First-principles data

r²SCAN on HSE06 geometries predicts that the (Al_B–Al_B) defect complex in hexagonal boron nitride (at the measured lattice, charge +1, spin 1/2, about C2 symmetry, nucleus: B with 3 N at 1.41 to 1.43 Å, 1.41 Å from the atom with the most spin) has a quadrupole coupling eQVzz/h of ¹¹B of 3.92 MHz and a net spin on the atom (in its Voronoi cell) of -0.005 electrons.
LDA gives cubic rocksalt (B1) AlN with zinc and germanium substituting 8.33% and 8.33% of the cations, respectively (stress-free, Al40Zn4Ge4N48 SQS supercell, one configuration) (remark: not checked against measurements) a lattice constant a of 4.046 Å.
RPBE//r²SCAN+rVV10 predicts that the reaction Zr* + 4 CH3SH(g) → Zr vacancy holding 4 H + Zr(SCH3)4(g) at a top Zr atom (originally bonded to 6 O) on bare monoclinic ZrO2(-111) (1.33 nm² cell) (remark: r2SCAN+rVV10 missed its lab check on which materials etch) has an overall reaction energy per atom removed of 1.23 eV.
HSE06 on r²SCAN geometries predicts that one Mg atom inserted into an a-C:H network containing 36% hydrogen (q = 0, mean over supercells) (remark: not checked against measurements; the glass is a bond-switching model; a lower path may be missing; the glass settles at the lowest site, which raises the barrier) has a barrier to migrate 10 Å from its lowest site of 2.18 eV.
r²SCAN gives cleavage through a sheet of Ni on Co sites in the (111) plane of CoSi2 [Fm-3m] (fluorite-type structure, 2.05 Ni per nm² or 1 per 4 primitive cells of the plane, neutral cell, cut between atomic planes 1.53 Å apart, with Si outermost on both sides) a rigid separation energy (rigidly separated, far apart) of 3.411 J/m².
r²SCAN+rVV10 gives polar orthorhombic (Pca21) ZrO2 with Sc on 12.5% of the cation sites and compensating vacancies on 3.12% of the O sites (clamped to the polar phase's (001) plane at -2% biaxial strain, in its own lowest orientation, one quasi-random Zr28Sc4O62 cell) (remark: not checked against measurements) a shortest edge of the pseudocubic cell of 4.963 Å, a middle edge of the pseudocubic cell of 5.127 Å and a longest edge of the pseudocubic cell of 5.271 Å.
r²SCAN on HSE06 geometries gives Al on Si's site next to Be on Si's site in 4H-SiC [P63mc] (4H polytype, charge 0, spin 1/2, on the hexagonal site of Si and the quasi-cubic site of Si, about Cs symmetry, nucleus: Be with 2 C at 1.74 to 1.80 Å, part of the defect, 2.08 Å from the atom with the most spin) (remark: the ground state is unsure; may be spin-contaminated) an isotropic ⁹Be hyperfine coupling a of 7.29 MHz, an axial ⁹Be hyperfine coupling b (A∥ = a + 2b) of 1.11 MHz, a quadrupole coupling eQVzz/h of ⁹Be of -1.43 MHz and a net spin on the atom (in its Voronoi cell) of 0.067 electrons.
r²SCAN predicts that an O atom (bonded to 4 In at 2.11 to 2.49 Å) in amorphous phase of In-Ga-Zn-O with 5:1:3 cation stoichiometry (non-defective cell, melt-quench realization 5) (remark: such values missed their lab check; a learned potential made the glass; the sign means little, as η is near 1) has a quadrupole coupling C_Q of ¹⁷O of -0.84 MHz and a field-gradient asymmetry η of 0.92.
DLPNO-CCSD(T)/CBS//B3LYP-D4 plus ωB97M-V/SMD solvation gives Si–Si bond cleavage in the silicon cluster model SiHF2-SiH3 by HF and H3O⁺ in aqueous solution (3 additional explicit water molecules, 1 M preassociated etchant, associative pathway) (remark: this method missed its lab check) a Gibbs energy of the reactant complex relative to the separated reactants (25 °C) of 37.4 kJ/mol, a Gibbs energy of the first transition state relative to the separated reactants (Si-F forms, 25 °C) of 45.5 kJ/mol, a Gibbs energy of the intermediate relative to the separated reactants (adduct, 25 °C) of 45.8 kJ/mol, a Gibbs energy of the second transition state relative to the separated reactants (Si-Si breaks and H transfer, 25 °C) of 119.5 kJ/mol and a Gibbs energy of the product complex relative to the separated reactants (25 °C) of -91.0 kJ/mol.
rev-vdW-DF2 gives the reaction CO* → C* + O* on Si-terminated NiSi2(111) precovered with 7.8 CO per nm² (supercell area of 1.15 nm²) (remark: this method missed its lab check on clean surfaces' barriers; the surface itself rearranges; an adsorbed state may be short-lived; the layer has a lower arrangement that the search missed; the layer is metastable) an activation barrier from the adsorbed reactant of 1.49 eV.
RPBE-D3//r²SCAN+rVV10 gives NO on Si(110) terminated by one H atom per surface Si atom (coverage 0.80 per nm², reacted: its N on 2 Si, inserted into a surface bond, and in the surface 1 Si-Si bond opened) (remark: not checked against measurements; other products may be lower) a reactive adsorption energy from the gas (negative if exothermic) of -0.42 eV.
LAK on r²SCAN geometries predicts that a Zn atom (bonded to 4 O; 3.72 Å from the defect) at an O vacancy holding two H (charge +2; as one H on metal and a hydroxyl; the missing O was bonded to 1 In, 1 Ga and 1 Zn; nearest metals Zn at 1.9 Å, Ga at 2.1 Å, In at 2.9 Å, Ga at 3.3 Å and Ga at 3.3 Å) in amorphous phase of In-Ga-Zn-O with 1:2:1 cation stoichiometry (remark: such values missed their lab check; a learned potential made the glass) has a quadrupole coupling C_Q of ⁶⁷Zn of 44.8 MHz.
HSE06 predicts that Cd on Al's site in α-Al2O3 [R-3c] (charge +1, spin 1, about C3 symmetry, nucleus: O with 4 Al at 1.85 to 2.00 Å, 3.81 Å from the atom with the most spin, mean of 3 alike) has a principal ¹⁷O hyperfine value (smallest in size) of -0.28 MHz, a principal ¹⁷O hyperfine value (middle in size) of -0.39 MHz, a principal ¹⁷O hyperfine value (largest in size) of -8.75 MHz and a core-polarization part of the isotropic ¹⁷O hyperfine coupling of 2.27 MHz.
HISS predicts that the (Sn_Ga–W_In) defect complex in indium gallium zinc oxide [P2/m] (ordered-cation cell, In site, coordination number 6 (O), d_avg = 2.19 Å, M = 1 μB (q = +3), M = 2 μB (q = +2)) (remark: the same atoms are lower as another defect; the pair isn't bound at some charges; such values missed their lab check) has a relaxation energy (charge +3, from the geometry of charge +2) of 1.05 eV, a Huang Rhys factor (charge +3, from the geometry of charge +2) of 29, an effective phonon energy (charge +3, along the +3/+2 configuration coordinate) of 32 meV, a relaxation energy (charge +2, from the geometry of charge +3) of 1.12 eV, a Huang Rhys factor (charge +2, from the geometry of charge +3) of 32 and an effective phonon energy (charge +2, along the +3/+2 configuration coordinate) of 31 meV.
r²SCAN gives an O atom (bonded to 3 Al at 1.78 to 1.84 Å; 4.8 Å into the amorphous Al2O3 from the electrode's outer plane) in a stack of Pt(111)/a-Al2O3/Pt(111) (remark: one small model of the interface) a Bader charge of O (ground state) of -1.72 e and a gain of electrons on the atom with a core hole (in the bands within about 1 eV of the Fermi level) of 0.00.
r²SCAN gives Mn substituting for Ti at the coincidence interface of C54 TiSi2(001) with Ti-terminated TiN(111) (one solute atom per 1.38 nm², matched at 7:19 surface cells, rotated by 4.2°, TiN strained by -3.1% and -3.6%, with a the shortest axis and c the longest) (remark: not checked against measurements; an idealized interface, with no sites tried inside the TiN; the host has moments that may be an artifact; the interface was relaxed in a higher electronic state; the conductor would break within itself first) a free-surface segregation energy from a substitutional site in bulk TiSi2 (negative if bound) (solute on the TiSi2 fracture surface) of -1.00 eV.